Computed values

orthorhombic PbBaS$_2$ [Amm2, orthorhombic] | a search for surface states (r2SCAN+rVV10) | calculated reach of empty surface states into the gap: 0.00 eV | calculated reach of filled surface states into the gap: 0.04 eV | calculated part of the gap that surface states fill: 0.04 eV